Simulation summary

Ba2HfReO6 in P4/mmm (transition: Néel) was studied in r2SCAN linear response, where its linear-response Curie–Weiss temperature Θ_CW equals -1097 K, its energy width of the spin-wave dispersion from a linear-response (LR) calculation equals 269 meV and its magnon velocity from linear response equals 119.7 km/s.
Within r2SCAN+U, AgCrF6Pd in P2/m, no. 10 is found to have a net magnetic moment μ of 0.00 Bohr magnetons per atom.
AuGaTe2 in I-42d, no. 122 was studied in r2SCAN, where its calculated bandgap energy equals 0.00 eV.
Within r2SCAN, the RhZr(111) surface in Cmcm, no. 63 is found to have an E_surf of 1.69 J/m2.
Within r2SCAN, KNaO6Os2 in Imma, no. 74 is found to have a largest atom-resolved magnetic moment of 1.12 Bohr magnetons and a magnetisation μ_0M of 0.00 T.
Within PBE, ZrPdAuZn in P4/nmm is found to have a ρ_calc of 10.94 g/cm3, an E_coh of 4.08 eV atom⁻¹ and an electronic DOS g(E_F) of 0.65 per eV per atom.
Within r2SCAN, BBeMo in P6_3/mmc, no. 194 is found to have a formation enthalpy of -0.41 eV atom⁻¹.
FeO2Rb in Ima2, no. 46 was studied in r2SCAN linear response, where its energy width of the spin-wave dispersion from a linear-response (LR) calculation equals 185 meV, its linear-response Curie–Weiss temperature Θ_CW equals -1518 K and its magnon velocity from linear response equals 59.6 km/s.